Simulation summary

## MgZrBi [P4/nmm]
r2SCAN meta-GGA results
cell volume per atom: 23.9 Å³ per atom

## Cu2 Ge1 Hg1 S2 Se2 [C2, no. 5], Ni at an interstitial site
r2SCAN, against HSE06's band edges results
defect donor level below the conduction band edge: 0.20 eV
deepest defect energy level (above the VBM or below the CBM, whichever is closer): 0.20 eV